First-principles data

ordered MgSi0.5Ge0.5O3 in C2/m by r²SCAN → mean interatomic distance between silicon and its 6 nearest neighbouring atoms 1.814 Å, mean interatomic distance between germanium and its 6 nearest neighbouring atoms 1.896 Å